DFT results

tetragonal IrMn3 (space group I4/mmm) by optB88-vdW => magnetic moment per atom 0.3 μ_B/atom
Ba4Sn3Ge9 (space group Cm), -1.6% uniaxial strain along [001] by PBEsol => average DOS within approximately ±0.4 eV of the Fermi level 0.428 states/eV per atom, ΔE vs. the undeformed cell 1.512 meV/atom, uniaxial stress (tension positive) -1.251 GPa